Computed values

With r2SCAN meta-GGA, we obtain for PbPd3 (Pm-3m) a reflectance R at λ = 589 nm of 69.33 %, an index of refraction n for 589 nm light of 3.169, an extinction coefficient at 589 nm of 4.893 and an extinction coefficient at 193 nm of 1.773.
With DFT (PBEsol), we obtain for Nb2Ni5Ta2 (Immm) (remark: without LO-TO splitting) a highest-frequency Γ mode without LO–TO splitting of 243 1/cm.
Calculations on ordered Nb0.75Ta0.25Ti (P4/mmm) with DFT (PBEsol) yield a density of states N(E) averaged over approximately E_F ± 0.2 eV of 1.885 states/eV per atom.
With DFT (PBEsol), we obtain for ZrCoSi3 (Cmmm) a wavenumber of the lowest-lying optical phonon at the Brillouin zone centre (negative if imaginary) of 98.89 1/cm.
With AM05, we obtain for Al5Ni2Ru3 (P2/m) a density of states N(E) averaged over approximately E_F ± 0.2 eV of 0.247 states/eV per atom.
With r2SCAN meta-GGA, we obtain for N2NiOSr3 (P4/mmm) (-0.75% isotropic strain within the (001) plane) an atomic volume of 17.8 Å3/atom.
Calculations on C4Ge2Pb3Zr3 (Pmm2) with DFT (PBEsol) yield a ΔE_f of 0.74 eV/atom.
Calculations on GeHf2 (I4/mcm) (+1.6% isotropic strain within the (110) plane) with DFT (PBEsol) (remark: doubtful) yield a density of states N(E) averaged over approximately E_F ± 0.2 eV of 0.416 states/eV per atom.
Calculations on AgBaBi2Cu (P4/nmm) with HSE12 yield an atomic volume of 27.4 Å3/atom.
Calculations on C5Si2Ta2Ti (P3m1) (ordered P3m1 structure with 40% unlike-atom pairs) with r2SCAN meta-GGA yield an atomic volume of 12.4 Å3/atom.
Calculations on Bi3InTe6 (R3m) with r²SCAN+D3(BJ) yield an atomic volume of 34.0 Å3/atom.
Calculations on Co2NiIn3 (I4/mmm) (I4/mmm order with 67% unlike pairs) with r2SCAN meta-GGA (remark: doubtful: it includes the strain energy of another functional's geometry) yield a ΔE_f of 0.06 eV/atom.